{"compound": "amorphous InGaZnO4 of low density (5.24 g/cm³)", "system": "O atom (bonded to 1 Ga and 2 Zn; 2.80 Å from the defect) at an O vacancy holding one H (charge +1; as H on metal; the missing O was bonded to 2 Ga and 1 Zn; nearest metals Ga at 1.9 Å, Zn at 2.7 Å, Ga at 3.1 Å, Zn at 3.2 Å and Ga at 3.3 Å)", "method": "LAK on r2SCAN geometries", "remark": "such values missed their lab check; a learned potential made the glass", "quadrupole coupling C_Q of ¹⁷O [MHz]": 5.42}